First-principles data

When the reaction NO* → N* + O* on Ru(10-15) is calculated with RPBE//rev-vdW-DF2, the ETS − EIS, with the adsorbed reactant as initial state is 0.04 eV. We ran PBEsol on r2SCAN+rVV10 geometries on a substrate-free HfO₂ film with a thickness of 6 cation layers, cut parallel to the (100) plane of the polar Pca21 crystal (polar along c, each face carrying 1 HF per 25 Å² surface cell) (remark: not checked against measurements; sensitive to the arrangement of H) and found that its size of the vacuum-level shift from one face to the other is 0.00 eV.